Formula & Space group & Functional & Remark & E$_{mix}$ (ref. Sn$_{2}$GeSi and Sn$_{2}$GePb, both P3m1) [meV atom⁻¹] \\
\hline
Sn$_{4}$Ge$_{2}$PbSi & #6 & PET-OMAD-S (machine-learned potential) & - & -4.579 \\
Sn$_{8}$Ge$_{4}$Pb$_{3}$Si & #156 & r²SCAN+rVV10 & doubtful: it includes the strain energy of another functional's geometry & -5.318 \\